Q: What does transition-state theory on r2SCAN+rVV10 (no better than guessing on published processes) give for the initial uptake of bis(cyclopentadienyl)dimethylhafnium after the inhibitor aniline (100 Pa; a full layer wherever it stays) on bare W(110) versus amorphous Si3N4 with 4.3 NH2 and 4.3 NH per nm² (gas-phase precursor at a pressure of 10 Pa) (remark: this method missed its lab check on sticking probabilities; first steps on ideal surfaces, not a film's selectivity; one patch of a glass that a learned potential made; the slab has a lower form; this approach missed its lab check on selectivity; uptake on W(110) is rough)?
A: The log10 of the uptake rate on W(110) over that on Si3N4 (150 °C) is 3.1, the log10 of the uptake rate on W(110) over that on Si3N4 (250 °C) is 2.4 and the log10 of the uptake rate on W(110) over that on Si3N4 (350 °C) is 1.8.